Q: What does DFT (r2SCAN) give for an O atom (bonded to 2 In, 1 Ga and 1 Zn; 2.99 Å from the defect) at an O vacancy (charge +2; the missing O was bonded to 2 In and 2 Ga; nearest metals Ga at 2.0 Å, Ga at 2.3 Å, In at 2.5 Å, In at 2.5 Å and Ga at 3.0 Å) in amorphous phase of InGaZnO4 (3 K/ps quench) (remark: such values missed their lab check; a learned potential made the glass)?
A: The ¹⁷O quadrupolar coupling constant C_Q is -1.25 MHz and the electric field gradient asymmetry parameter is 0.35.